Crystal & System & Method & Remark & E$_{f}$ (q = -2) [eV] \\
\hline
interstitial O in amorphous InGaZnO4 of low density (5.53 g/cm³) & at a site where it rests at charge 0 as a peroxide ion, with O bonded to Zn at 1.89 Å, In at 2.10 Å, and O bonded to Ga at 1.88 Å, Zn at 2.13 Å, Fermi level at the conduction band minimum, against ½O2 & DD-PBE0 & a learned potential made the glass; not checked against measurements, and a related check on crystals missed; one site in one model & -2.01 \\